1. MnFePd6 (P4/mmm), (001) biaxial strain, ε = +1.5%: PBEsol lattice constant a 5.507 Å, lattice constant c 3.764 Å, density 10.90 g/cm³, mean distance to the nearest neighbour 2.701 Å, shortest distance from Mn to its first shell of neighbours 2.723 Å, longest distance from Mn to its first shell of neighbours 2.754 Å